{"compound": "orthorhombic FeGeF7", "space_group": "Imma, orthorhombic", "method": "r²SCAN+U+rVV10", "volume [Å³ per atom]": 13.0}
{"compound": "orthorhombic Bi2Ga4O8(O2)", "space_group": "Pnma, orthorhombic", "method": "r²SCAN+rVV10", "volume [Å³ per atom]": 12.5}
{"compound": "trigonal ZrTi3Mn8", "space_group": "P3m1, trigonal", "system": "(01-12)-oriented surface, NM calculation", "method": "PBEsol", "surface energy [J/m²]": 3.14}
{"compound": "Na4CdNiO3", "space_group": "P4/mmm", "method": "r2SCAN", "energy of formation [eV per atom]": -1.09}
{"compound": "rhombohedral Ca2Ge3O8", "space_group": "R-3m, rhombohedral", "method": "r²SCANh", "energy of formation [eV per atom]": -2.32}
{"compound": "monoclinic Co2Mn3SiO10(OH)2", "space_group": "P2/m, monoclinic", "system": "(20-1)-oriented surface", "method": "r²SCAN+rVV10", "remark": "may be polar", "surface energy [J/m²]": 1.55}
{"compound": "monoclinic Cu2CTe3", "space_group": "C2/m, monoclinic", "method": "r²SCAN+rVV10", "energy of formation [eV per atom]": -0.02}
{"compound": "monoclinic Cs2Au2HgBi2", "space_group": "C2/m, monoclinic", "method": "HSEsol", "calculated band gap [eV]": 1.77}
{"compound": "Fe4Ir3Ga", "space_group": "P-6m2", "method": "r2SCAN", "largest atomic moment [μB]": 3.04, "magnetisation [T]": 0.64, "size of the spin polarisation at Fermi level [%]": 34, "lead of parallel spins over the best other order [meV per magnetic atom]": -122}
{"compound": "rhombohedral ZnGa4As4S", "space_group": "R3m, rhombohedral", "method": "a photovoltaic cell's simulation (drift-diffusion, with HSE06's gap and AMSET on r²SCAN's bands)", "cell efficiency under the laser at 638 nm [%]": 35.8, "fill factor under the laser at 638 nm [%]": 82, "short-circuit current per watt under the laser at 638 nm [mA/W]": 485, "open-circuit voltage under the laser at 638 nm [V]": 0.90}
{"compound": "monoclinic PtO2(NO2)(NO3)", "space_group": "P21/c, monoclinic", "method": "r²SCAN+rVV10", "energy of formation [eV per atom]": -0.30}
{"compound": "orthorhombic Y2CoSnO6", "space_group": "Ibca, orthorhombic", "method": "r²SCAN+U+rVV10", "energy of formation [eV per atom]": -2.75}
{"compound": "tetragonal NiCuSi2", "space_group": "P42/nmc, tetragonal", "method": "r2SCAN", "calculated band gap [eV]": 0.00}
{"compound": "monoclinic CdMoTe2", "space_group": "Cm, monoclinic", "method": "r²SCAN+rVV10", "energy of formation [eV per atom]": -0.29}
{"compound": "tetragonal LiVSiO4", "space_group": "P4122, tetragonal", "method": "r²SCAN+U", "bulk modulus [GPa]": 176}
{"compound": "orthorhombic Al2HfSe5", "space_group": "Pnma, orthorhombic", "method": "r²SCAN+rVV10", "volume [Å³ per atom]": 25.8}
{"compound": "rhombohedral Hf2Zr2CN3", "space_group": "R-3m, rhombohedral", "method": "r2SCAN", "energy of formation [eV per atom]": -1.75}
{"compound": "ramsdellite MnO2", "method": "HSE06", "mean altermagnetic splitting in HSE06 [eV]": 0.037}
{"compound": "triclinic C4N5S3", "space_group": "P-1, triclinic", "method": "r²SCAN+rVV10", "energy of formation [eV per atom]": 0.34}
{"compound": "half-Heusler LiMgBi", "space_group": "F-43m", "method": "AFQMC on the volume (with the RPA's size correction)", "volume by AFQMC [Å³ per atom]": 25.42, "correction by AFQMC to the volume [%]": -0.9, "bulk modulus by AFQMC [GPa]": 37}
{"compound": "monoclinic Y5Sb3O14", "space_group": "P21/m, monoclinic", "system": "NM calculation", "method": "r2SCAN", "density [g/cm³]": 5.72, "cohesive energy [eV/atom]": 6.03}
{"compound": "hexagonal HgNi4O5", "space_group": "P63/mmc, hexagonal", "method": "r²SCAN+U", "largest atomic moment [μB]": 1.67, "magnetisation [T]": 0.00, "lead of parallel spins over the best other order [meV per magnetic atom]": -79}
{"compound": "AgMoPO4F2", "space_group": "P-1", "method": "r²SCAN+rVV10", "energy of formation [eV per atom]": -2.12}
{"compound": "orthorhombic Mn3Pd", "space_group": "Pmmn, orthorhombic", "system": "(211)-oriented surface", "method": "r2SCAN", "work function [eV]": 4.44}